{"formula": "HfGeO4", "sg": "I41/a", "xc": "r2SCAN meta-GGA", "bulk modulus B0 [GPa]": 238, "experimental value": "bulk modulus 242 GPa"}
{"formula": "tantalum nitride (Ta3N4)", "sg": "C2/c", "xc": "r2SCAN meta-GGA", "density ρ [g/cc]": 13.79, "E_compound − E_competing phases [meV atom⁻¹]": -4, "cohesive energy [eV per atom]": 7.46, "total density of states (TDOS) at EF [per eV per atom]": 0.17}
{"formula": "tantalum tungsten nitride (TaW2N5)", "sg": "P3", "xc": "r2SCAN meta-GGA", "magnetization M [μB per atom]": 0.0}
{"formula": "GaGe2Bi", "sg": "R3m", "xc": "r2SCAN meta-GGA", "E_f [eV per atom]": 0.1}
{"formula": "niobium iron silicide (NbFe4Si2)", "sg": "P4_2/mnm", "case": "(301)-oriented surface", "xc": "r2SCAN meta-GGA", "work function [eV]": 4.3}
{"formula": "barium strontium oxide (Ba2Sr3O5)", "sg": "R-3m", "xc": "r2SCAN meta-GGA", "E_f [eV per atom]": -2.9}
{"formula": "SrCuO", "sg": "Cmcm", "xc": "r2SCAN meta-GGA", "density ρ [g/cc]": 6.02, "E_compound − E_competing phases [meV atom⁻¹]": 28, "cohesive energy [eV per atom]": 4.80, "total density of states (TDOS) at EF [per eV per atom]": 0.10}
{"formula": "hafnium molybdenum oxide (HfMo2O5)", "sg": "C2/c", "xc": "r2SCAN meta-GGA", "average volume per atom [Å³ per atom]": 11}
{"formula": "K2Ba2SCl4", "sg": "Pmm2", "xc": "r2SCAN meta-GGA", "E_f [eV per atom]": -2.5}
{"formula": "tungsten cobalt boride (W2CoB2)", "sg": "P4/mbm", "xc": "r2SCAN meta-GGA", "shear modulus [GPa]": 171.6, "elastic modulus [GPa]": 443}
{"formula": "NbGa3B2", "sg": "Pm", "xc": "r2SCAN meta-GGA", "magnetization M [μB per atom]": 0.0}
{"formula": "Ca4SiO2", "sg": "Cmmm", "xc": "r2SCAN meta-GGA", "density ρ [g/cc]": 2.44, "E_compound − E_competing phases [meV atom⁻¹]": 268, "cohesive energy [eV per atom]": 4.49, "total density of states (TDOS) at EF [per eV per atom]": 0.27}
{"formula": "BiCo2GaO5", "sg": "Cmcm", "xc": "r²SCAN+U+rVV10", "E_f [eV per atom]": -1.5}
{"formula": "Al5As4P", "sg": "C2", "xc": "r²SCAN+rVV10", "computed band gap [eV]": 1.7}
{"formula": "distrontium copper trioxide", "sg": "Immm", "xc": "r2SCAN meta-GGA", "shear modulus [GPa]": 61, "elastic modulus [GPa]": 153}
{"formula": "Au2O3Se3S", "sg": "P1", "xc": "r²SCAN+rVV10", "average volume per atom [Å³ per atom]": 20}
{"formula": "Mn2C", "sg": "Pnnm", "case": "(110) surface", "xc": "DFT (PBEsol)", "surface energy [J/m2]": 2.5}
{"formula": "Sn3SiO5", "sg": "P-6", "xc": "r²SCAN+rVV10", "computed direct gap Eg^dir [eV]": 2.27}
{"formula": "Ba2Bi2OSe4", "sg": "P212121", "xc": "r2SCAN meta-GGA", "E_f [eV per atom]": -1.5}
{"formula": "iron chromium fluoride (FeCrF7)", "sg": "I4/m", "xc": "r²SCAN+U+rVV10", "computed band gap [eV]": 1.5}
{"formula": "cobalt nickel hydride (Co3Ni4H3)", "sg": "R-3m", "xc": "r2SCAN meta-GGA", "bulk modulus B0 [GPa]": 205}
{"formula": "indium aluminum oxide (InAl3O6)", "sg": "P2_1/c", "xc": "r2SCAN meta-GGA", "magnetization M [μB per atom]": 0.0}
{"formula": "copper cobalt chromium telluride (CuCoCr2Te6)", "sg": "P3m1", "xc": "r²SCAN+rVV10", "remark": "the magnetic order is undecided", "maximum local moment m_max [μB]": 3.06, "μ_0M_s [T]": 0.26, "magnitude of the spin polarisation P at the Fermi energy [%]": 16, "energy of the lowest non-ferromagnetic order relative to the ferromagnetic state [meV per magnetic atom]": 0.0}
{"formula": "cesium silver iodide (CsAgI2)", "sg": "Cmcm", "xc": "r2SCAN meta-GGA", "E_f [eV per atom]": -1.1}